Task: estimate the DFT-PBEsol result for CaGeSr (#216).
Answer: hole effective mass mh* harmonically averaged over directions 0.495 mₑ, G_Hill 19.47 GPa, Young's modulus E in the Hill approximation 48.87 GPa, elastic stiffness constant C11 73.67 GPa and elastic stiffness constant C12 13.08 GPa

Q: What does SevenNet-l3i5 (machine-learned potential) give for a neutral Sn monovacancy (V(Sn)) (site 1 of 3) in ordered Sn₀.₃Ge₀.₁Si₀.₆ (#8) (supercell size: 30 atoms, reference: pure elements)?
A: The defect formation energy is 2.29 eV.

Task: estimate the PBE0-1/3 result for ordered W₀.₇₅Mo₀.₂₅S₁.₂₅Te₀.₇₅ (#6) (remark: doubtful).
Answer: computed max. energy gap near EF 1.529 eV and computed energy of the lowest unoccupied state relative to the highest occupied state 1.529 eV

Task: estimate the PBEsol+DMFT result for a neutral Hg monovacancy (V(Hg)) in HgMnO₃ (#148) (calculated in a cell of 40 atoms).
Answer: long-time d-shell moment in the paramagnet (maximum over sites) 2.900 μB and highest instantaneous on-site magnetic moment of the d electrons 3.121 μB

Task: estimate the DFT-PBEsol result for a neutral Al monovacancy (V(Al)) in AlGa₆La (#123) (calculated in a cell of 32 atoms).
Answer: average outward relaxation of the first-neighbor shell around the defect -0.208 Å and max. displacement of host atoms 0.216 Å

Q: What does DFT-PBEsol give for AgAu₃C₈K₄ (#69)?
A: The effective mass of electrons is 0.29 mₑ.

Task: estimate the r²SCAN+SOC result for the (101̄1) face of Al₆AuGe₄La₂ (#166) (3.7-Å-thick slab) (remark: doubtful: it includes the strain energy of another functional's geometry).
Answer: surface formation energy 1.05 J/m2

Q: What does HSEsol give for Mg4PdAu2 (R-3m)?
A: The DOS within ~0.2 eV of EF is 0.281 states/eV per atom.

Q: What does DFT-HSE06 give for a (110) thin film of Co₂CuTi₃ (thickness of about 8 Å, with substitution of the outermost Co by Ir)?
A: The magnetic moment is 0.14 μ_B/atom.

Task: estimate the r²SCAN+SOC result for Hg at the Zn position (Hg(Zn)) (14-fold site) in Cu₄SnZn₈ (#12) (on 1 of 16 sublattice sites).
Answer: substitutional energy 0.31 eV

Q: What does DFT-r2SCAN give for Ga3AlN2As2 (P1)?
A: The cell volume per atom is 16.4 Å3/atom.

Task: estimate the DFT-r2SCAN result for the (100) face of CoCuTi₆ (#139) (6.3-Å-thick slab).
Answer: DOS within ~0.2 eV of EF 1.258 states/eV per atom

Q: What does PBEsol+DMFT give for LuMgNi₉Y (#160)?
A: The computed band gap is 0.00 eV.

Task: estimate the r²SCAN+rVV10 result for the (112̄0) face of CNNb₂Ta₂ (#156) (4.7-Å-thick slab).
Answer: work function φ 3.57 eV

Q: What does DFT-r2SCAN give for the (001) face of CaInNSr (#63) (4.9-Å-thick slab) (remark: doubtful)?
A: The work function φ is 2.64 eV.

Task: estimate the PET-OMAD-S+D3(BJ) (machine-learned potential) result for C₃Ge₃Si₂ (#8).
Answer: transverse sound velocity vt of the polycrystalline aggregate 4.783 km/s and elastic-constant Debye temperature TD 664.2 K